Formula, System, Method, Remark, ²H quadrupole coupling C_Q (eQV_zz/h) [MHz], Electric field gradient asymmetry parameter
amorphous-phase InGaZnO4, "H atom (neighbours Ga at 1.61 Å (which has 3 O), Zn at 1.75 Å (3 O); nearest O at 2.53 and 2.66 Å) at interstitial H (charge -1; as H on metal; nearest metals Ga at 1.6 Å, Zn at 1.7 Å, In at 2.9 Å, Zn at 3.0 Å and Zn at 3.5 Å)", r2SCAN, "such values missed their lab check, which had only other elements; a learned potential made the glass; usually not the lowest form at this charge; includes a lasting rearrangement of the glass", 0.056, 0.62
amorphous indium gallium zinc oxide with an atomic ratio of In:Ga:Zn = 1:2:1, "H atom (neighbours Ga at 1.58 Å (which has 3 O); nearest O at 2.49 and 2.67 Å) at an O vacancy holding one H (charge -1; as H on metal; the missing O was bonded to 1 In and 2 Ga; nearest metals Ga at 1.9 Å, In at 2.5 Å, Ga at 2.7 Å, In at 3.0 Å and In at 3.6 Å)", LAK on r2SCAN geometries, "such values missed their lab check, which had only other elements; a learned potential made the glass; metals trap two of the electrons, and in HSE06 such forms are almost never as stable as charge +1; includes a lasting rearrangement of the glass", 0.071, 0.04
amorphous indium gallium zinc oxide with an atomic ratio of In:Ga:Zn = 1:3:2, "H atom (neighbours Zn at 1.57 Å (which has 3 O), Ga at 1.82 Å (4 O); nearest O at 2.39 and 2.48 Å; H at 2.25 Å) at an O vacancy holding two H (charge 0; as two H on metals; the missing O was bonded to 1 Ga and 3 Zn; nearest metals Ga at 1.8 Å, Zn at 2.0 Å, Zn at 2.2 Å, Zn at 2.2 Å and Ga at 3.0 Å)", LAK on r2SCAN geometries, "such values missed their lab check, which had only other elements; a learned potential made the glass", 0.095, 0.11
amorphous In-Ga-Zn oxide (In:Ga:Zn = 1:1:4), "H atom (neighbours Zn at 1.58 Å (which has 3 O), Zn at 1.70 Å (4 O); nearest O at 2.24 and 2.53 Å) at an O vacancy holding one H (charge -1; as H on metal; the missing O was bonded to 4 Zn; nearest metals Zn at 1.5 Å, Zn at 1.7 Å, In at 2.1 Å, Zn at 2.7 Å and Zn at 3.3 Å)", LAK on r2SCAN geometries, "such values missed their lab check, which had only other elements; a learned potential made the glass; it may ionize in a larger cell; metals trap two of the electrons, and in HSE06 such forms are almost never as stable as charge +1", 0.069, 0.53
amorphous ternary oxide containing indium and gallium in a mole ratio of 1 to 1, "H atom (neighbours Ga at 1.66 Å (which has 3 O), In at 2.08 Å (5 O); nearest O at 2.67 and 2.81 Å) at an O vacancy holding one H (charge -1; as H on metal; the missing O was bonded to 1 In and 2 Ga; nearest metals Ga at 1.9 Å, Ga at 2.1 Å, In at 2.2 Å, In at 3.5 Å and Ga at 3.7 Å)", r2SCAN, "such values missed their lab check, which had only other elements; a learned potential made the glass; metals trap two of the electrons, and in HSE06 such forms are almost never as stable as charge +1", 0.071, 0.12
amorphous indium gallium zinc oxide with an atomic ratio of In:Ga:Zn = 3:1:2, "H atom (of a hydroxyl; nearest O at 0.977 and 3.05 Å; its O has Ga at 1.89 Å (which has 4 O), In at 2.13 Å (5 O)) at interstitial H (charge -1; as a hydroxyl; nearest metals Ga at 2.4 Å, In at 2.6 Å, In at 2.7 Å, Zn at 3.3 Å and In at 3.6 Å)", r2SCAN, "such values missed their lab check, which had only other elements; a learned potential made the glass; it may ionize in a larger cell; metals trap two of the electrons, and in HSE06 such forms are almost never as stable as charge +1", 0.267, 0.10
amorphous ternary oxide containing indium and zinc in a mole ratio of 2 to 1, "H atom (neighbours Zn at 1.72 Å (which has 4 O), In at 1.86 Å (4 O); nearest O at 2.73 and 2.84 Å) at an O vacancy holding two H (charge +2; as one H on metal and a hydroxyl; the missing O was bonded to 2 In and 2 Zn; nearest metals In at 2.0 Å, Zn at 2.1 Å, In at 2.7 Å, Zn at 3.3 Å and Zn at 3.4 Å)", r2SCAN, "such values missed their lab check, which had only other elements; a learned potential made the glass", 0.067, 0.14
amorphous indium gallium zinc oxide with an atomic ratio of In:Ga:Zn = 1:3:6, "H atom (of a hydroxyl; nearest O at 0.982 and 1.76 Å; its O has Zn at 1.92 Å (which has 4 O), Zn at 2.05 Å (3 O)) at interstitial H (charge -1; as a hydroxyl; nearest metals Zn at 2.5 Å, Zn at 2.5 Å, Zn at 2.6 Å, Zn at 2.8 Å and Zn at 3.0 Å)", HSE06 on r2SCAN geometries, "such values missed their lab check, which had only other elements; a learned potential made the glass; it may ionize in a larger cell; metals trap two of the electrons, and in HSE06 such forms are almost never as stable as charge +1", 0.238, 0.07
amorphous indium gallium zinc oxide with an atomic ratio of In:Ga:Zn = 5:1:3, "H atom (neighbours In at 2.02 Å (which has 5 O), In at 2.03 Å (4 O); nearest O at 2.48 and 2.77 Å) at interstitial H (charge -1; as H on metal; nearest metals In at 2.0 Å, In at 2.0 Å, Zn at 2.4 Å, Zn at 2.8 Å and In at 3.6 Å)", r2SCAN, "such values missed their lab check, which had only other elements; a learned potential made the glass; usually not the lowest form at this charge; the sign means little, as η is near 1", -0.024, 0.94
amorphous ternary oxide containing gallium and zinc in a mole ratio of 1 to 2, "H atom (neighbours Zn at 1.64 Å (which has 3 O), Zn at 1.70 Å (4 O); nearest O at 2.65 and 2.77 Å) at interstitial H (charge -1; as H on metal; nearest metals Zn at 1.6 Å, Zn at 1.7 Å, Zn at 2.9 Å, Ga at 3.0 Å and Zn at 3.2 Å)", LAK on r2SCAN geometries, "such values missed their lab check, which had only other elements; a learned potential made the glass; usually not the lowest form at this charge", 0.064, 0.31
amorphous indium gallium zinc oxide with an atomic ratio of In:Ga:Zn = 2:1:1, "H atom (of a hydroxyl; nearest O at 0.986 and 1.89 Å; its O has In at 2.17 Å (which has 5 O), In at 2.29 Å (6 O), In at 2.37 Å (6 O)) at interstitial H (charge +1; as a hydroxyl; nearest metals In at 2.5 Å, Ga at 2.7 Å, In at 2.7 Å, In at 2.8 Å and In at 3.1 Å)", r2SCAN, "such values missed their lab check, which had only other elements; a learned potential made the glass", 0.232, 0.06
amorphous indium gallium zinc oxide with an atomic ratio of In:Ga:Zn = 1:1:2, "H atom (neighbours In at 1.73 Å (which has 4 O), Zn at 2.00 Å (4 O); nearest O at 2.34 and 2.64 Å) at an O vacancy holding two H (charge 0; as two H on metals; the missing O was bonded to 3 In and 1 Zn; nearest metals In at 2.1 Å, Zn at 2.3 Å, In at 2.5 Å, In at 2.6 Å and Zn at 3.4 Å)", LAK on r2SCAN geometries, "such values missed their lab check, which had only other elements; a learned potential made the glass; includes a lasting rearrangement of the glass", 0.059, 0.26